r²SCAN on HSE06 geometries gives the Ge–vacancy pair (GeC–VC) in C in Fd-3m, #227 (charge +1, spin 1/2, about C2h symmetry, nucleus: C with 4 C at 1.53 to 1.54 Å, 4.46 Å from the atom with the most spin, mean of 4 alike) an integrated spin magnetization in the atom's Voronoi volume of 0.005 electrons.

PBEsol on HSE06 geometries predicts that Zn on Si's site next to interstitial Cr in diamond cubic Si in Fd-3m (charge -1, spin 5/2, about C3v symmetry, nucleus: Si with 4 Si at 2.36 Å, 4.59 Å from the atom with the most spin, mean of 3 alike) has an integrated spin magnetization in the atom's Voronoi volume of 0.013 electrons.

PBEsol on HSE06 geometries predicts that Sc on Zr's site next to Ta on Zr's site in monoclinic ZrO2 in P21/c (charge -1, spin 1/2, about C1 symmetry, nucleus: Sc with 7 O at 2.07 to 2.36 Å, part of the defect, 3.27 Å from the atom with the most spin) has an integrated spin magnetization in the atom's Voronoi volume of 0.004 electrons.

DD-PBE0 on HSE06 geometries predicts that N replacing O neighboring Zn replacing Ga (NO–ZnGa) in beta-Ga2O3 in C2/m, #12 (charge +3, spin 1/2, on the Ga site with 4 O at a mean 1.84 Å and the O site with 3 Ga at a mean 1.91 Å, about Cs symmetry, nucleus: Ga with 6 O at 1.86 to 2.25 Å, 2.62 Å from the atom with the most spin) has an integrated spin magnetization in the atom's Voronoi volume of 0.007 electrons.

hybrid DFT (HSE06) gives F on O's site next to Si on Hf's site in HfO2 in Pca21 (charge 0, spin 1/2, on the O site with 3 Hf at a mean 2.10 Å, about C1 symmetry, nucleus: Hf with 7 O at 2.02 to 2.26 Å, 3.39 Å from the atom with the most spin) (remark: this charge is never the stable one; the electron may be partly the host's own) an integrated spin magnetization in the atom's Voronoi volume of 0.009 electrons, a site-projected net spin of p character (PAW sphere) of 0.001 electrons and a d-projected spin magnetization within the atom's PAW sphere of 0.008 electrons.

hybrid DFT (HSE06) gives Na replacing Ga (NaGa) in zinc-blende GaAs (charge -1, spin 1/2, about C3v symmetry, nucleus: Ga with 4 As at 2.44 to 2.45 Å, 5.84 Å from the atom with the most spin, mean of 3 alike) an integrated spin magnetization in the atom's Voronoi volume of 0.013 electrons, a site-projected net spin of s character (PAW sphere) of 0.001 electrons, a site-projected net spin of p character (PAW sphere) of 0.010 electrons and a d-projected spin magnetization within the atom's PAW sphere of 0.002 electrons.

r²SCAN on HSE06 geometries gives Hf replacing Al neighboring Zr replacing Al (HfAl–ZrAl) in α-Al2O3 in R-3c, #167 (charge +1, spin 1/2, about C3 symmetry, nucleus: Hf with 6 O at 2.00 to 2.13 Å, part of the defect, 2.75 Å from the atom with the most spin) an integrated spin magnetization in the atom's Voronoi volume of 0.260 electrons.

PBEsol on HSE06 geometries predicts that Ti replacing Si neighboring a C interstitial (Ti(Si)–C(i)) in 4H-SiC (4H polytype, charge -1, spin 1/2, on the quasi-cubic site of Si, about Cs symmetry, nucleus: Si with 4 C at 1.84 to 1.91 Å, 4.39 Å from the atom with the most spin, mean of 2 alike) has an integrated spin magnetization in the atom's Voronoi volume of 0.008 electrons.

hybrid DFT (HSE06) gives Hf replacing La neighboring the La vacancy (HfLa–VLa) in hexagonal La2O3 in P-3m1, #164 (charge +1, spin 1/2, about C1 symmetry, nucleus: La with 7 O at 2.27 to 2.82 Å, 2.63 Å from the atom with the most spin) (remark: a lower, rearranged state exists) an integrated spin magnetization in the atom's Voronoi volume of -0.004 electrons, a site-projected net spin of p character (PAW sphere) of -0.001 electrons, a d-projected spin magnetization within the atom's PAW sphere of -0.002 electrons and a f-orbital spin population in the atom's PAW sphere of -0.001 electrons.

r²SCAN on HSE06 geometries gives Hg replacing Si (HgSi) in zinc-blende SiGe (an ordered alloy, charge -1, spin 1/2, about Cs symmetry, nucleus: Si with 4 Ge at 2.38 to 2.41 Å, 6.2 Å from the atom with the most spin) (remark: sensitive to the k-mesh) an integrated spin magnetization in the atom's Voronoi volume of 0.022 electrons.

r²SCAN on HSE06 geometries gives N replacing P neighboring the P vacancy (NP–VP) in cubic GaP (charge 0, spin 1/2, about C1 symmetry, nucleus: Ga with 1 N at 2.06 Å and 2 P at 2.44 to 2.45 Å, with the most spin) (remark: this charge is never the stable one) an integrated spin magnetization in the atom's Voronoi volume of 0.401 electrons.

PBEsol on HSE06 geometries predicts that Ca replacing Y neighboring Ca replacing Y (CaY–CaY) in C-type Y2O3 (charge -1, spin 1/2, on the Y site with 6 O at a mean 2.28 Å and the Y site with 6 O at a mean 2.28 Å, about C1 symmetry, nucleus: Y with 6 O at 2.25 to 2.29 Å, 2.29 Å from the atom with the most spin) (remark: this charge is never the stable one) has an integrated spin magnetization in the atom's Voronoi volume of -0.010 electrons.

PBEsol on HSE06 geometries predicts that S replacing O neighboring the O vacancy (SO–VO) in α-quartz SiO2 in P3_221, #154 (charge -1, spin 1/2, about C1 symmetry, nucleus: Si with 3 O at 1.66 to 1.68 Å and 1 Si at 2.37 Å, 2.37 Å from the atom with the most spin) (remark: a lower, rearranged state exists) has an integrated spin magnetization in the atom's Voronoi volume of 0.303 electrons.

r²SCAN on HSE06 geometries gives S on Ge's site next to a vacancy of Ge in diamond-cubic Ge in Fd-3m (at the measured lattice, charge -1, spin 1/2, about Cs symmetry, nucleus: Ge with 4 Ge at 2.45 to 2.51 Å, 4.44 Å from the atom with the most spin, mean of 2 alike) (remark: probably depends on the cell's size; sensitive to the k-mesh) an integrated spin magnetization in the atom's Voronoi volume of 0.015 electrons.

hybrid DFT (HSE06) gives Cr replacing Ti (CrTi) in tetragonal SrTiO3 (charge -1, spin 3/2, about C1 symmetry, nucleus: Ti with 6 O at 1.86 to 2.05 Å, 3.84 Å from the atom with the most spin, mean of 3 alike) (remark: some of the distortion may be the host's own; its structure isn't quite that of the measured centre) an integrated spin magnetization in the atom's Voronoi volume of 0.010 electrons, a site-projected net spin of p character (PAW sphere) of -0.001 electrons and a d-projected spin magnetization within the atom's PAW sphere of 0.010 electrons.

DD-PBE0 on HSE06 geometries gives In replacing Sn neighboring In replacing Sn (InSn–InSn) in tetragonal rutile SnO2 (charge -1, spin 1/2, about Cs symmetry, nucleus: Sn with 6 O at 2.03 to 2.09 Å, 3.71 Å from the atom with the most spin) an integrated spin magnetization in the atom's Voronoi volume of 0.000 electrons.

r²SCAN on HSE06 geometries predicts that Be replacing Ga neighboring P replacing N (BeGa–PN) in wurtzite GaN (charge 0, spin 1/2, about Cs symmetry, nucleus: Ga with 3 N at 1.92 to 1.94 Å and 1 P at 2.24 Å, 2.24 Å from the atom with the most spin, mean of 2 alike) has an integrated spin magnetization in the atom's Voronoi volume of 0.011 electrons.

r²SCAN on HSE06 geometries gives Al replacing Zr neighboring H in an interstitial position (Al(Zr)–H(i)) in HfZrO4 (hafnium zirconium oxide) in Pc, #7 (polar orthorhombic phase, Hf and Zr in alternate (001) planes, charge -1, spin 1/2, about C1 symmetry, nucleus: Zr with 7 O at 2.06 to 2.28 Å, 3.47 Å from the atom with the most spin) (remark: this charge is never the stable one) an integrated spin magnetization in the atom's Voronoi volume of 0.065 electrons.

hybrid DFT (HSE06) predicts that Si on N's site next to Ti on Si's site in beta-Si3N4 in P63/m (charge +3, spin 1, on the N site with 3 Si at a mean 1.74 Å, about Cs symmetry, nucleus: Si with 4 N at 1.67 to 1.88 Å and 1 Si at 2.50 Å, 2.95 Å from the atom with the most spin) has an integrated spin magnetization in the atom's Voronoi volume of 0.003 electrons, a site-projected net spin of s character (PAW sphere) of 0.001 electrons and a d-projected spin magnetization within the atom's PAW sphere of 0.001 electrons.

hybrid DFT (HSE06) gives Y replacing Ti neighboring Y replacing Ti (YTi–YTi) in anatase TiO2 in I4_1/amd, #141 (charge -1, spin 1/2, about C1 symmetry, nucleus: Y with 6 O at 2.09 to 2.37 Å, part of the defect, 2.37 Å from the atom with the most spin) an integrated spin magnetization in the atom's Voronoi volume of -0.002 electrons, a site-projected net spin of s character (PAW sphere) of -0.001 electrons, a site-projected net spin of p character (PAW sphere) of -0.002 electrons and a d-projected spin magnetization within the atom's PAW sphere of -0.003 electrons.

hybrid DFT (HSE06) gives Cr replacing Mg (CrMg) in rock-salt MgO (charge +2, spin 1, about C2h symmetry, nucleus: Cr with 6 O at 1.92 to 1.99 Å, part of the defect and with the most spin) an integrated spin magnetization in the atom's Voronoi volume of 1.981 electrons, a site-projected net spin of s character (PAW sphere) of 0.016 electrons, a site-projected net spin of p character (PAW sphere) of 0.023 electrons and a d-projected spin magnetization within the atom's PAW sphere of 1.960 electrons.

r²SCAN on HSE06 geometries gives O on P's site next to Si on In's site in zinc-blende InP in F-43m (charge +1, spin 1/2, about Cs symmetry, nucleus: In with 4 P at 2.55 to 2.57 Å, 4.16 Å from the atom with the most spin, mean of 2 alike) (remark: this charge is never the stable one) an integrated spin magnetization in the atom's Voronoi volume of 0.013 electrons.

DD-PBE0 on HSE06 geometries gives vanadium replacing Si in sinoite (Si2N2O) (charge -2, spin 3/2, about C1 symmetry, nucleus: V with 1 O at 1.92 Å and 3 N at 2.04 to 2.05 Å, part of the defect and with the most spin) an integrated spin magnetization in the atom's Voronoi volume of 2.639 electrons.